## ordered Ta0.5Nb0.5W6 (space group Cmmm)
r²SCAN results
energy of mixing from NbW6 and TaW6 in the Fmmm structure: 0.041 meV/atom